Relaxed structures from a DFT study of an N vacancy near the interface of pseudomorphic Al0.5Ga0.5N on GaN(0001)

They can include metastable forms and reference structures, such as a clean host or a free molecule. Learned potentials proposed many of the starting structures, and made any amorphous part.

A periodic cell (Al80Ga240N319, charge +1), relaxed in HSE06:
639
Lattice="12.7344 11.0283 0 -12.7344 11.0283 0 0 0 25.6158" pbc="T T T"
N 0.001 1.839 0.727
N -4.778 4.594 0.681
N -1.591 4.597 0.727
N 1.589 4.594 0.684
N 4.777 4.597 0.729
N -6.37 7.351 0.681
N -3.183 7.354 0.727
N -0.003 7.351 0.684
N 3.185 7.354 0.73
N 6.364 7.351 0.684
N -11.141 10.111 0.726
N -7.962 10.108 0.681
N -4.774 10.111 0.726
N -1.595 10.108 0.683
N 1.593 10.111 0.729
N 4.772 10.109 0.684
N 7.96 10.111 0.727
N 11.14 10.108 0.681
N -9.554 12.865 0.682
N -6.366 12.868 0.727
N -3.186 12.866 0.682
N 0.001 12.868 0.727
N 3.181 12.866 0.682
N 6.368 12.868 0.727
N 9.548 12.866 0.682
N -4.778 15.623 0.682
N -1.591 15.625 0.726
N 1.589 15.623 0.681
N 4.777 15.625 0.726
N -3.182 18.382 0.726
N -0.003 18.38 0.681
N 3.185 18.382 0.725
Ga -3.19 3.674 1.333
Ga 0.003 3.679 1.346
Ga 3.178 3.672 1.333
Ga -4.782 6.431 1.333
Ga -1.589 6.436 1.347
Ga 1.585 6.43 1.334
Ga 4.78 6.436 1.347
Ga -9.547 9.193 1.346
Ga -6.373 9.187 1.332
Ga -3.18 9.194 1.346
Ga -0.007 9.188 1.333
Ga 3.188 9.194 1.347
Ga 6.363 9.188 1.333
Ga 9.556 9.194 1.346
Ga -11.139 11.949 1.346
Ga -7.964 11.944 1.333
Ga -1.598 11.945 1.333
Ga 4.77 11.946 1.333
Ga 11.137 11.944 1.333
Ga -4.771 11.95 1.346
Ga 1.596 11.952 1.346
Ga 7.963 11.951 1.346
Ga -6.362 14.707 1.346
Ga -3.189 14.702 1.333
Ga 0.004 14.708 1.346
Ga 3.178 14.703 1.333
Ga 6.371 14.708 1.346
Ga -4.78 17.459 1.333
Ga -1.587 17.465 1.346
Ga 1.586 17.459 1.332
Ga 4.779 17.465 1.346
Ga -0.005 20.216 1.332
N -3.186 3.676 3.296
N 0.001 3.677 3.305
N 3.181 3.675 3.298
N -4.778 6.432 3.295
N -1.591 6.435 3.305
N 1.589 6.433 3.3
N 4.777 6.435 3.309
N -9.55 9.191 3.303
N -6.37 9.189 3.295
N -3.183 9.192 3.304
N -0.003 9.19 3.298
N 3.185 9.192 3.309
N 6.365 9.19 3.298
N 9.552 9.192 3.304
N -11.142 11.948 3.304
N -7.961 11.946 3.295
N -4.774 11.949 3.303
N -1.595 11.947 3.296
N 1.593 11.949 3.305
N 4.773 11.947 3.297
N 7.96 11.949 3.304
N 11.14 11.946 3.295
N -6.366 14.705 3.305
N -3.186 14.704 3.296
N 0.001 14.706 3.303
N 3.181 14.704 3.295
N 6.368 14.706 3.303
N -4.777 17.461 3.297
N -1.59 17.463 3.303
N 1.589 17.461 3.295
N 4.776 17.463 3.303
N -0.002 20.217 3.295
Ga -0.002 1.836 3.928
Ga -4.776 4.596 3.932
Ga -1.595 4.594 3.928
Ga 1.591 4.593 3.93
Ga 4.775 4.592 3.926
Ga -6.368 7.353 3.932
Ga -3.187 7.352 3.928
Ga -0.003 7.354 3.93
Ga 3.182 7.352 3.925
Ga 6.37 7.354 3.929
Ga -11.144 10.108 3.928
Ga -7.959 10.109 3.932
Ga -4.778 10.109 3.928
Ga -1.594 10.112 3.931
Ga 1.588 10.111 3.926
Ga 4.778 10.113 3.929
Ga 7.96 10.11 3.928
Ga 11.144 10.11 3.932
Ga -9.551 12.864 3.931
Ga -6.369 12.864 3.928
Ga -3.184 12.867 3.932
Ga -0.003 12.868 3.928
Ga 3.184 12.869 3.932
Ga 6.366 12.868 3.928
Ga 9.552 12.867 3.932
Ga -4.774 15.624 3.931
Ga -1.593 15.624 3.928
Ga 1.592 15.625 3.932
Ga 4.774 15.624 3.929
Ga -3.183 18.381 3.928
Ga 0.001 18.381 3.932
Ga 3.182 18.38 3.929
N -0.001 1.838 5.891
N -4.776 4.596 5.892
N -1.593 4.595 5.892
N 1.591 4.595 5.896
N 4.774 4.594 5.894
N -6.368 7.352 5.892
N -3.185 7.353 5.891
N -0.001 7.353 5.896
N 3.183 7.353 5.9
N 6.368 7.353 5.895
N -11.144 10.109 5.89
N -7.96 10.109 5.891
N -4.778 10.109 5.89
N -1.594 10.11 5.892
N 1.59 10.11 5.894
N 4.776 10.111 5.895
N 7.959 10.11 5.89
N 11.143 10.11 5.892
N -9.551 12.866 5.892
N -6.369 12.866 5.891
N -3.185 12.867 5.892
N -0.002 12.867 5.891
N 3.183 12.867 5.893
N 6.367 12.867 5.891
N 9.551 12.867 5.892
N -4.776 15.624 5.893
N -1.593 15.623 5.89
N 1.591 15.624 5.892
N 4.774 15.623 5.89
N -3.184 18.381 5.891
N -0.001 18.381 5.892
N 3.182 18.38 5.89
Ga -3.186 3.676 6.522
Ga -0.004 3.673 6.521
Ga 3.183 3.671 6.519
Ga -4.778 6.434 6.523
Ga -1.598 6.432 6.521
Ga 1.585 6.43 6.506
Ga 4.781 6.43 6.504
Ga -9.552 9.189 6.522
Ga -6.369 9.19 6.523
Ga -3.188 9.191 6.521
Ga -0.005 9.193 6.519
Ga 3.182 9.198 6.504
Ga 6.371 9.193 6.519
Ga 9.552 9.191 6.521
Ga -11.144 11.945 6.521
Ga -7.959 11.945 6.522
Ga -4.777 11.946 6.522
Ga -1.594 11.949 6.522
Ga 7.959 11.949 6.521
Ga 11.142 11.947 6.522
Ga 1.589 11.952 6.521
Ga 4.776 11.953 6.521
Ga -6.365 14.701 6.521
Ga -3.183 14.704 6.522
Ga -0.001 14.706 6.522
Ga 3.183 14.707 6.522
Ga 6.366 14.706 6.522
Ga -4.771 17.461 6.521
Ga -1.591 17.461 6.522
Ga 1.592 17.462 6.523
Ga 4.774 17.462 6.523
Ga 0 20.218 6.523
N -3.183 3.677 8.482
N 0.001 3.679 8.486
N 3.183 3.676 8.481
N -4.775 6.433 8.482
N -1.59 6.434 8.486
N 1.593 6.435 8.495
N 4.774 6.434 8.495
N -9.552 9.19 8.484
N -6.368 9.19 8.482
N -3.186 9.19 8.484
N -0.002 9.191 8.481
N 3.183 9.191 8.495
N 6.367 9.191 8.481
N 9.55 9.19 8.484
N -11.144 11.947 8.484
N -7.96 11.947 8.482
N -4.778 11.948 8.484
N -1.593 11.948 8.482
N 1.591 11.945 8.485
N 4.774 11.945 8.483
N 7.958 11.948 8.483
N 11.143 11.949 8.482
N -6.371 14.707 8.485
N -3.186 14.705 8.482
N -0.001 14.703 8.484
N 3.183 14.703 8.482
N 6.366 14.703 8.484
N -4.779 17.462 8.483
N -1.594 17.461 8.484
N 1.59 17.461 8.482
N 4.774 17.461 8.484
N -0.001 20.218 8.482
Ga 3.184 7.353 9.014
Ga -0.002 1.836 9.115
Ga -4.776 4.596 9.114
Ga -1.596 4.594 9.115
Ga 1.593 4.585 9.11
Ga 4.772 4.584 9.112
Ga -6.368 7.353 9.114
Ga -3.188 7.353 9.115
Ga -0.009 7.36 9.11
Ga 6.377 7.36 9.109
Ga -11.145 10.107 9.116
Ga -7.96 10.108 9.114
Ga -4.78 10.109 9.116
Ga -1.598 10.113 9.112
Ga 1.579 10.114 9.112
Ga 4.786 10.115 9.109
Ga 7.963 10.112 9.114
Ga 11.145 10.11 9.114
Ga -9.551 12.861 9.112
Ga -6.37 12.864 9.115
Ga -3.185 12.868 9.114
Ga -0.004 12.867 9.115
Ga 3.183 12.869 9.113
Ga 6.367 12.867 9.115
Ga 9.552 12.868 9.113
Ga -4.774 15.623 9.112
Ga -1.594 15.623 9.116
Ga 1.592 15.625 9.114
Ga 4.773 15.623 9.117
Ga -3.183 18.381 9.115
Ga 0 18.381 9.114
Ga 3.181 18.379 9.117
N 0.001 1.844 11.077
N -4.774 4.594 11.072
N -1.591 4.597 11.076
N 1.607 4.616 11.069
N 4.756 4.613 11.074
N -6.364 7.353 11.072
N -3.179 7.351 11.077
N 0.024 7.357 11.069
N 6.345 7.357 11.068
N -11.146 10.109 11.077
N -7.958 10.112 11.072
N -4.78 10.11 11.077
N -1.589 10.109 11.07
N 1.596 10.085 11.074
N 4.768 10.088 11.068
N 7.953 10.106 11.076
N 11.144 10.113 11.072
N -9.55 12.872 11.071
N -6.376 12.873 11.077
N -3.184 12.868 11.072
N -0.001 12.856 11.077
N 3.184 12.862 11.071
N 6.36 12.857 11.077
N 9.553 12.868 11.071
N -4.779 15.628 11.07
N -1.597 15.62 11.077
N 1.592 15.622 11.072
N 4.772 15.619 11.077
N -3.196 18.38 11.077
N -0.002 18.381 11.072
N 3.18 18.378 11.077
Ga -3.188 3.675 11.716
Ga -0.003 3.679 11.707
Ga 3.18 3.668 11.721
Ga -4.778 6.431 11.715
Ga -1.592 6.431 11.707
Ga 1.581 6.428 11.726
Ga 4.779 6.433 11.711
Ga -9.551 9.19 11.704
Ga -6.372 9.188 11.716
Ga -3.186 9.193 11.705
Ga -0.01 9.193 11.721
Ga 3.184 9.194 11.711
Ga 6.37 9.193 11.72
Ga 9.553 9.193 11.705
Ga -11.142 11.946 11.706
Ga -7.963 11.944 11.716
Ga -1.598 11.946 11.716
Ga 1.595 11.949 11.706
Ga 4.769 11.947 11.718
Ga 7.961 11.949 11.705
Ga 11.141 11.948 11.715
Ga -4.777 11.95 11.705
Ga -6.364 14.708 11.706
Ga -3.187 14.703 11.716
Ga 0.001 14.703 11.704
Ga 3.18 14.703 11.716
Ga 6.367 14.703 11.704
Ga -4.779 17.457 11.717
Ga -1.593 17.461 11.704
Ga 1.587 17.459 11.715
Ga 4.776 17.462 11.704
Ga -0.003 20.217 11.716
N 4.794 6.457 13.647
N 3.213 9.196 13.647
N -3.213 3.66 13.681
N 0.033 3.698 13.656
N 3.152 3.659 13.681
N -4.805 6.415 13.681
N 1.57 6.422 13.673
N -1.558 6.453 13.656
N -9.521 9.208 13.658
N -6.399 9.173 13.682
N -3.154 9.209 13.658
N -0.032 9.173 13.681
N 6.336 9.173 13.68
N 9.58 9.209 13.658
N -7.991 11.931 13.682
N -1.624 11.93 13.682
N 4.743 11.924 13.68
N 11.113 11.932 13.681
N -11.113 11.966 13.658
N -4.748 11.967 13.658
N 1.622 11.96 13.656
N 7.989 11.965 13.658
N -6.342 14.727 13.656
N -3.218 14.688 13.681
N 0.029 14.72 13.658
N 3.152 14.684 13.681
N 6.397 14.72 13.658
N -4.812 17.446 13.679
N 1.56 17.443 13.682
N -1.565 17.479 13.658
N 4.805 17.478 13.658
N -0.032 20.201 13.682
Ga 0.002 1.839 14.279
Al -4.778 4.594 14.265
Ga -1.591 4.597 14.281
Al 1.591 4.588 14.269
Ga 4.774 4.59 14.282
Al -6.37 7.351 14.265
Ga -3.184 7.355 14.279
Al -0.008 7.357 14.268
Ga 3.185 7.354 14.296
Al 6.368 7.357 14.267
Ga -11.141 10.109 14.279
Al -7.962 10.107 14.265
Ga -4.776 10.111 14.279
Al -1.599 10.111 14.267
Ga 1.586 10.112 14.282
Al 4.779 10.109 14.266
Ga 7.965 10.113 14.281
Al 11.142 10.109 14.265
Al -9.553 12.861 14.267
Ga -6.367 12.867 14.279
Al -3.188 12.867 14.265
Ga 0 12.868 14.279
Al 3.181 12.866 14.266
Ga 6.37 12.868 14.279
Al 9.55 12.866 14.265
Al -4.778 15.623 14.266
Ga -1.591 15.625 14.278
Al 1.589 15.622 14.265
Ga 4.777 15.625 14.278
Ga -3.181 18.383 14.279
Al -0.002 18.379 14.264
Ga 3.185 18.381 14.278
N 0.028 1.857 16.235
N -4.809 4.576 16.16
N -1.563 4.612 16.235
N 1.559 4.58 16.158
N 4.802 4.615 16.233
N -6.4 7.333 16.16
N -0.03 7.333 16.158
N 6.33 7.332 16.157
N -3.154 7.369 16.234
N 3.211 7.369 16.239
N -11.115 10.127 16.235
N -7.992 10.091 16.16
N -4.747 10.127 16.235
N -1.624 10.09 16.16
N 1.622 10.123 16.233
N 4.739 10.088 16.157
N 7.985 10.125 16.235
N 11.108 10.091 16.16
N -9.584 12.85 16.161
N -3.217 12.848 16.16
N 3.15 12.846 16.159
N 9.517 12.848 16.16
N -6.34 12.885 16.235
N 0.028 12.881 16.235
N 6.394 12.881 16.234
N -4.81 15.606 16.159
N -1.565 15.639 16.235
N 1.558 15.604 16.16
N 4.803 15.639 16.235
N -3.158 18.397 16.234
N -0.034 18.362 16.159
N 3.211 18.397 16.235
Ga -3.195 3.671 16.806
Al 0.003 3.679 16.803
Ga 3.173 3.67 16.809
Ga -4.786 6.428 16.806
Al -1.588 6.436 16.803
Ga 1.579 6.427 16.814
Al 4.781 6.436 16.809
Al -9.547 9.193 16.801
Ga -6.378 9.185 16.806
Al -3.18 9.194 16.802
Ga -0.011 9.185 16.809
Al 3.188 9.195 16.809
Ga 6.357 9.185 16.808
Al 9.556 9.193 16.802
Ga -7.969 11.941 16.807
Ga -1.603 11.943 16.807
Ga 4.765 11.943 16.807
Ga 11.132 11.942 16.806
Al -11.139 11.95 16.802
Al -4.771 11.951 16.802
Al 1.596 11.951 16.803
Al 7.963 11.951 16.802
Al -6.362 14.708 16.803
Ga -3.193 14.699 16.806
Al 0.005 14.707 16.801
Ga 3.173 14.7 16.806
Al 6.371 14.707 16.801
Ga -4.785 17.456 16.807
Al -1.588 17.464 16.801
Ga 1.581 17.456 16.805
Al 4.78 17.465 16.8
Ga -0.01 20.213 16.805
N 0.034 3.697 18.695
N -1.557 6.454 18.695
N 4.808 6.453 18.698
N -9.518 9.21 18.694
N -3.15 9.21 18.695
N 3.217 9.21 18.698
N 9.583 9.21 18.695
N -11.109 11.968 18.695
N -4.743 11.968 18.695
N 1.625 11.966 18.695
N 7.992 11.967 18.695
N -6.335 14.725 18.695
N 0.033 14.724 18.694
N 6.401 14.724 18.694
N -1.559 17.481 18.694
N 4.809 17.481 18.694
N -3.215 3.658 18.764
N 3.151 3.659 18.764
N -4.807 6.415 18.763
N 1.56 6.415 18.767
N -6.4 9.172 18.763
N -0.032 9.172 18.764
N 6.334 9.172 18.763
N -7.992 11.93 18.764
N -1.624 11.929 18.764
N 4.743 11.928 18.763
N 11.11 11.93 18.764
N -3.217 14.687 18.764
N 3.151 14.685 18.763
N -4.809 17.444 18.763
N 1.559 17.443 18.763
N -0.033 20.2 18.763
Ga 0.008 1.843 19.336
Al -4.782 4.592 19.334
Ga -1.584 4.6 19.336
Al 1.585 4.591 19.338
Ga 4.783 4.6 19.339
Al -6.374 7.349 19.333
Al -0.008 7.349 19.338
Al 6.361 7.349 19.337
Ga -3.177 7.357 19.336
Ga 3.191 7.357 19.341
Ga -11.135 10.114 19.335
Al -7.966 10.106 19.334
Ga -4.769 10.114 19.335
Al -1.599 10.107 19.335
Ga 1.599 10.115 19.339
Al 4.769 10.107 19.337
Ga 7.967 10.115 19.336
Al 11.136 10.106 19.334
Al -9.558 12.863 19.335
Ga -6.36 12.871 19.336
Al -3.191 12.863 19.334
Ga 0.007 12.872 19.336
Al 3.177 12.863 19.335
Ga 6.375 12.872 19.335
Al 9.544 12.863 19.334
Al -4.782 15.62 19.335
Ga -1.584 15.628 19.335
Al 1.585 15.62 19.333
Ga 4.783 15.628 19.334
Ga -3.176 18.386 19.335
Al -0.007 18.377 19.333
Ga 3.191 18.385 19.334
N -4.811 4.575 21.226
N 1.556 4.576 21.228
N -6.403 7.332 21.225
N -0.035 7.332 21.228
N 6.331 7.332 21.228
N -7.995 10.09 21.226
N -1.627 10.089 21.227
N 4.74 10.089 21.228
N 11.107 10.09 21.226
N -9.587 12.847 21.227
N -3.219 12.846 21.226
N 3.148 12.846 21.226
N 9.515 12.846 21.226
N -4.812 15.604 21.226
N 1.556 15.603 21.225
N -0.036 18.36 21.225
N 0.029 1.856 21.296
N -1.562 4.613 21.296
N 4.805 4.613 21.298
N -3.154 7.37 21.296
N 3.213 7.37 21.299
N -11.113 10.127 21.295
N -4.746 10.127 21.295
N 1.621 10.127 21.298
N 7.988 10.127 21.296
N -6.338 12.885 21.296
N 0.03 12.884 21.296
N 6.396 12.884 21.296
N -1.562 15.641 21.295
N 4.805 15.641 21.295
N -3.154 18.398 21.295
N 3.213 18.398 21.294
Ga -3.195 3.671 21.864
Al 0.004 3.679 21.867
Ga 3.173 3.67 21.867
Ga -4.787 6.428 21.864
Al -1.588 6.437 21.867
Ga 1.581 6.427 21.868
Al 4.78 6.437 21.869
Al -9.546 9.193 21.865
Ga -6.378 9.185 21.864
Al -3.179 9.194 21.866
Ga -0.011 9.185 21.867
Al 3.188 9.194 21.869
Ga 6.357 9.185 21.867
Al 9.556 9.194 21.866
Ga -7.97 11.941 21.864
Ga -1.603 11.942 21.865
Ga 4.765 11.942 21.866
Ga 11.132 11.942 21.864
Al -11.138 11.95 21.866
Al -4.771 11.951 21.866
Al 1.596 11.951 21.867
Al 7.964 11.951 21.866
Al -6.362 14.708 21.867
Ga -3.194 14.699 21.864
Al 0.005 14.708 21.865
Ga 3.173 14.699 21.864
Al 6.372 14.708 21.865
Ga -4.786 17.456 21.866
Al -1.587 17.465 21.865
Ga 1.581 17.456 21.863
Al 4.78 17.465 21.865
Ga -0.011 20.213 21.864
N -3.218 3.657 23.823
N 0.035 3.697 23.762
N 3.149 3.657 23.825
N -4.81 6.414 23.823
N 1.557 6.414 23.826
N -1.557 6.454 23.762
N 4.81 6.454 23.764
N -9.516 9.211 23.76
N -6.402 9.171 23.822
N -3.149 9.211 23.761
N -0.034 9.171 23.825
N 3.218 9.211 23.764
N 6.333 9.171 23.825
N 9.585 9.211 23.761
N -7.993 11.928 23.823
N -1.626 11.928 23.823
N 4.741 11.928 23.824
N 11.108 11.928 23.823
N -11.108 11.968 23.761
N -4.741 11.968 23.761
N 1.626 11.968 23.762
N 7.994 11.968 23.761
N -6.333 14.725 23.762
N -3.218 14.685 23.823
N 0.034 14.725 23.761
N 3.149 14.685 23.823
N 6.402 14.725 23.761
N -4.81 17.442 23.824
N 1.557 17.442 23.822
N -1.557 17.482 23.76
N 4.81 17.482 23.76
N -0.034 20.199 23.822
Ga 0.005 1.841 24.389
Al -4.78 4.594 24.397
Ga -1.587 4.598 24.39
Al 1.587 4.593 24.4
Ga 4.78 4.598 24.391
Al -6.372 7.351 24.397
Ga -3.18 7.356 24.389
Al -0.005 7.351 24.4
Ga 3.188 7.356 24.392
Al 6.363 7.351 24.399
Ga -11.138 10.112 24.388
Al -7.963 10.107 24.397
Ga -4.771 10.113 24.389
Al -1.597 10.108 24.398
Ga 1.596 10.113 24.391
Al 4.771 10.108 24.399
Ga 7.965 10.113 24.389
Al 11.139 10.108 24.397
Al -9.555 12.864 24.398
Ga -6.362 12.869 24.389
Al -3.188 12.865 24.398
Ga 0.004 12.87 24.389
Al 3.179 12.865 24.398
Ga 6.372 12.87 24.389
Al 9.547 12.865 24.398
Al -4.779 15.622 24.398
Ga -1.587 15.627 24.389
Al 1.588 15.622 24.397
Ga 4.78 15.627 24.388
Ga -3.178 18.384 24.389
Al -0.004 18.379 24.397
Ga 3.188 18.384 24.388
